- GaZnAg$_{2}$Sc$_{4}$ (R-3m), (11-20) surface, 4.7 Å slab: DFT-LDA WF 4.0 eV